Calculated properties

ZrNb3C2N2 (P4/mmm, no. 123), Hf-on-Zr substitution, 1 in 4 by r2SCAN → substitution energy -0.20 eV
RhGa4Al (I4/mcm), Si substituting for Al, 1 in 4 by MACE-MPA-0 (machine-learned potential) → substitution energy 0.66 eV